Simulation summary

## CsScTe₂ [R-3m], temperature: 600, bands: hse06, doping: 21
Boltzmann transport at a constant relaxation time (r²SCAN's bands fitted to HSE06's, with spin-orbit coupling) results
p-type power factor maximised over carrier concentration at 600 K for a 10 fs scattering time: 9.8 μW/(cm K²)
best-axis power factor S²σ at optimal hole doping at 600 K for a relaxation time of 10 fs: 14.4 μW/(cm K²)
best-to-worst-axis S²σ ratio at 600 K, at the hole concentration that maximizes the best-axis S²σ: 26.4

## In₂SnTa₂O₆ [C2/m]
r²SCAN+rVV10 results
density ρ: 7.48 g/cm³
decomposition energy (negative if stable): 102 meV/atom
atomization energy per atom: 6.07 eV per atom
DOS at the Fermi level: 0.11 per eV per atom

## AgAl₂SbTe₂ [I-4m2]
HSE06 results
computed direct gap Eg^dir: 1.39 eV

## RbIrNbO₆ [P2]
HSE06 results
computed direct gap Eg^dir: 1.70 eV

## TlYSe₄ [I4/mcm]
r²SCAN+rVV10 results
bulk modulus B: 46 GPa

## CaBi₆S₄ [R-3m]
Meep, on r²SCAN results
wire grid polarizer contrast ratio at 365 nm: 51.1 dB
wire-grid transmittance T at λ = 365 nm: 60 %

## Mg₁₅CoO₁₆ [P4/mmm]
r²SCAN+U results
mean atomic volume: 9.3 Å³/atom

## Sc₅Ti₃N₈ [R-3m]
phonons alone in r²SCAN, at 300 K results
r2SCAN electron mean free path at room temperature, including any spin-orbit correction: 8.0 nm
phonon-limited electrical resistivity at room temperature: 15.90 uOhm cm

## Ga₂GeTe₂ [R3m], temperature: 600, bands: hse06, carriers: electrons, doping: 19
perturbation theory (r²SCAN) results
ε_inf specified in the AMSET settings: 9.6

## NiAs-type scandium monotelluride, spin-orbit: if heavy
the bands' velocities (r²SCAN, with PBEsol's spin-orbit correction) results
plasma energy ħω_p calculated with r2SCAN, including any SOC shift: 3.12 eV

## HgCdTe₂ [R3m]
r2SCAN results
bulk modulus B: 40 GPa

## Y₂MgHfO₆ [P2₁/c]
r2SCAN results
remark: without LO-TO splitting
highest optical phonon frequency at Γ: 696 cm^-1